Simulation summary

the reaction SiCl3N(CH3)2* → N(CH3)2* + SiCl3* on Si-terminated TiSi(210) (axes b < c < a) was studied in rev-vdW-DF2 (remark: not checked against measurements), where its ΔE of reaction with adsorbates at infinite separation equals -1.00 eV.
The (111) ISF in BN (F-43m) (ε_∥ = +2% (biaxial, in-plane, tension positive), repeat distance 48 Å) was studied in r2SCAN (remark: not checked against measurements; a shift away from the gap comes only from the repetition), where its theoretical band gap reduction equals -0.038 eV, its valence-band offset relative to the perfect crystal (positive when the edge is higher) equals -0.006 eV and its CBM shift relative to the perfect crystal equals 0.032 eV.
Within HSE06, a Sb substitutional on Hf (SbHf) in ordered Hf0.5Zr0.5O2 (Pc) (polar orthorhombic phase, Hf and Zr in alternate (001) planes, charge -2, spin 1/2, about C1 symmetry, nucleus: Zr with 7 O at 2.08 to 2.29 Å, 3.33 Å from the atom with the most spin) (remark: hardly checked against measurements for such a metal; this charge is never the stable one; a lower, rearranged state exists; the orbital term is left out, and may be large; the isotropic part lacks core polarization) is found to have a ⁹¹Zr dipolar hyperfine term T (A∥ = a_iso + 2T) of -8.90 MHz.
Within r²SCAN+rVV10, polar orthorhombic HfO2 (space group Pca2_1) with 6.25% of the cations replaced by La and 3.12% by W (zero stress, single Hf29La2WO64 SQS, homogeneous polarization switching via Pbcm, O ions crossing the cation planes) (remark: this method missed its lab check; real films switch at far lower fields) is found to have an intrinsic coercive field from max. dE/dP along the path, forward switching of 17.6 MV/cm and an intrinsic coercive field for backward switching, from the steepest slope of the energy path of 17.5 MV/cm.
Within HSE06 on r²SCAN geometries, an O atom (bonded to 2 In and 2 Zn; 2.65 Å from the defect) at interstitial H (charge -1; as H on metal; nearest metals Zn at 1.6 Å, Zn at 1.6 Å, In at 2.7 Å, Zn at 3.1 Å and Zn at 3.2 Å) in In-Ga-Zn oxide (amorphous, 1:3:6 metal atomic ratio) (remark: such values missed their lab check; a learned potential made the glass; usually not the lowest form at this charge; includes a lasting rearrangement of the glass) is found to have a ¹⁷O quadrupolar coupling constant C_Q of -2.88 MHz.
Cl on Si's site in diamond cubic Si (Fd-3m) (charge +2, spin 1/2, about C2v symmetry, nucleus: Si with 4 Si at 2.35 to 2.36 Å, 5.68 Å from the atom with the most spin, mean of 4 alike) was studied in DD-PBE0 on HSE06 geometries, where its Voronoi spin population of the atom equals 0.009 electrons.
A Si atom (bonded to 1 H at 1.48 Å, 1 O at 1.62 Å and 2 Si at 2.30 to 2.31 Å; bonded to the added H; 2.3 Å into the Si from the interface) at a regular Si-Si bond with added H (charge 0; spin moment 1 μB; 1.8 Å into the Si from the interface) in a stack of model 2 of the SiO2/Si(001) interface was studied in PBEsol ΔSCF on HSE06 geometries (remark: atoms' shifts narrowly missed their lab check; one small model of the interface; the mean of any spin-split line; atoms move off their sites; the passivant doesn't stay bonded at the defect; the named bond stays whole, and another breaks; the frozen core made Si's shifts 12% too large in test molecules), where its Si 2p core-level shift relative to the mean binding energy inside defect-free Si equals 0.56 eV.
Within HSE06, an As• defect bonded to one each of Al, Ga and In near the Al2O3/In0.5Ga0.5As(001) (As-terminated) interface (1.0 Å into the In0.5Ga0.5As from interface 2, the lower As-terminated (001) face of In0.5Ga0.5As against Al2O3, total charge +1, reaction: As-H + H in a bond of the channel → bare As + H2) (remark: one path at one site in one model; the bonds that change differ from those named; not checked against measurements) is found to have a ΔE_rxn of 1.33 eV.